r²SCAN-D4//ωB97X-D3(BJ) predicts that the gas-phase dissociation ZnMe2(OMe2) → ZnMe(OMe2) + CH3 (remark: not checked against measurements) has a bond strength (BDE, 0 K) of 2.97 eV.
B2GP-PLYP-D3(BJ)//ωB97X-D3(BJ) predicts that the gas-phase dissociation Ir(Me-amd)(C2H4)2 → Ir(C2H4)2 + Me-amd (Me-amd: N,N'-dimethylacetamidinato) (remark: not checked against measurements) has a bond strength (BDE, 0 K) of 3.81 eV.
r²SCAN-D4//ωB97X-D3(BJ) predicts that O atom loss from gaseous PO(OH)2 to form P(OH)2 (remark: not checked against measurements) has a bond strength (BDE, 0 K) of 5.59 eV.
PBE0-D3(BJ)//ωB97X-D3(BJ) predicts that the gas-phase dissociation InH(OMe)2 → In(OMe)2 + H (remark: not checked against measurements) has a bond strength (BDE, 0 K) of 2.70 eV.
CCSD(T)//ωB97X-D3(BJ) gives the gas-phase dissociation (CF3)2C=CH2 → CF3C(CF2)CH2 + F (parent molecule: hexafluoroisobutene) (remark: not checked against measurements) a bond strength (BDE, 0 K) of 4.94 eV.
CCSD(T)//ωB97X-D3(BJ) gives CF3CF2CH3 → CH3CF2 + CF3 (gas phase) (parent molecule: 1,1,1,2,2-pentafluoropropane) (remark: not checked against measurements) a bond strength (BDE, 0 K) of 4.16 eV.
PBE0-D3(BJ)//ωB97X-D3(BJ) predicts that the gas-phase dissociation SiMe3(dmp) → SiMe3 + dmp (dmp: 3-dimethylaminopropyl) (remark: not checked against measurements) has a bond strength (BDE, 0 K) of 3.64 eV.
B2GP-PLYP-D3(BJ)//ωB97X-D3(BJ) gives S atom loss from gaseous IrS3 to form IrS2 (remark: not checked against measurements) a bond strength (BDE, 0 K) of 3.88 eV.